Calculated properties

r2SCAN meta-GGA predicts that CuGaNi<sub>2</sub> (space group P4/mmm) has a 4p orbital population per Ga atom (occupied states) of 2.5 and an occupied Ga 4p band center relative to the Fermi level of -4.36 eV.
HSE06 hybrid DFT gives Cl<sub>5</sub>CoRb<sub>2</sub> (space group P2/m) a calculated bandgap energy of 1.67 eV.
r2SCAN+rVV10 gives AuTeBr7 (space group P-1) a 5d orbital population per Au atom (occupied states) of 9.2, a mean energy of the filled gold 5d states measured from the valence band edge of -3.90 eV, a 5s orbital population per Te atom (occupied states) of 1.9, a mean energy of the filled tellurium 5s states measured from the valence band edge of -11.20 eV, a 5p orbital population per Te atom (occupied states) of 2.9 and a 4p orbital population per Br atom (occupied states) of 5.3.
r2SCAN meta-GGA gives AgDySe<sub>2</sub> (space group P2<sub>1</sub>2<sub>1</sub>2<sub>1</sub>) (remark: 4f levels left out) a calculated bandgap energy of 1.57 eV.
r2SCAN+rVV10 predicts that GeLiRb (space group C2/m) has an E<sub>f</sub> of -0.25 eV atom⁻¹.
r2SCAN meta-GGA predicts that Ga<sub>2</sub>Hf<sub>3</sub>Sb (space group Pbcm) has a density of states at the Fermi energy including spin-orbit interaction of 0.48 per eV per atom.
r2SCAN meta-GGA gives K3Ba2AmO6 (space group C2/m) a zz component of the Ba electric-field-gradient tensor in its principal axis system of 18.3 ×10²¹ V/m², a Ba quadrupolar asymmetry parameter η<sub>Q</sub> of 0.13, an absolute value of the nuclear quadrupole coupling constant of barium of 105 MHz and a highest-frequency Ba NQR line of 52.4 MHz.
r2SCAN+rVV10 gives CH<sub>3</sub>OSCl (space group P2<sub>1</sub>/c) an electron effective mass m<sub>e</sub>* at 3° from a of 0.30 m_0, an electron effective mass along the b axis of 3.1 m_0 and an electron m* at 3° relative to the a–b plane normal of 3.6 m_0.